Computed values

formula	system	functional	remark	result
CuInP2S6-type monolayer of CuInP2S6 in its polar form	the polar form is taken with its dipole pointing up, in an applied vertical field D/ε0, positive upward, atoms held fixed	HSE06 on r²SCAN+rVV10 geometries	not checked against measurements	calculated E_g (E_ext = -2 V/nm) 2.818 eV; calculated E_g (E_ext = 0 V/nm) 2.843 eV; calculated E_g (E_ext = 2 V/nm) 2.855 eV
3-layer stack of H-MoTe2 in AbA BcB CaC stacking	stacking read from the bottom up, capitals denote anions, perpendicular displacement field D/ε0, positive from bottom to top, ions clamped	rev-vdW-DF2	not checked against measurements	calculated E_g (E_ext = -2 V/nm) 0.880 eV; calculated E_g (E_ext = -1 V/nm) 0.902 eV; calculated E_g (E_ext = -0.4 V/nm) 0.898 eV; calculated E_g (E_ext = 0 V/nm) 0.888 eV; calculated E_g (E_ext = 0.4 V/nm) 0.872 eV; calculated E_g (E_ext = 1 V/nm) 0.819 eV
4L MoSe2 (AbA/BcB/CaC/AbA)	stacking read from the bottom up, capitals denote anions, perpendicular displacement field D/ε0, positive from bottom to top, ions clamped	HSE06 on r²SCAN+rVV10 geometries	not checked against measurements	calculated E_g (E_ext = -2 V/nm) 1.321 eV; calculated E_g (E_ext = 0 V/nm) 1.537 eV; calculated E_g (E_ext = 2 V/nm) 1.101 eV
an α-In2Se3-type monolayer of In2Se3 in its polar form	the polar form is taken with its fourfold metal below and sixfold above, in an applied vertical field D/ε0, positive upward, atoms held fixed	DFT (LDA)	not checked against measurements	calculated E_g (E_ext = -2 V/nm) 0.814 eV; calculated E_g (E_ext = -1 V/nm) 0.783 eV; calculated E_g (E_ext = -0.4 V/nm) 0.764 eV; calculated E_g (E_ext = 0 V/nm) 0.752 eV; calculated E_g (E_ext = 0.4 V/nm) 0.739 eV; calculated E_g (E_ext = 1 V/nm) 0.720 eV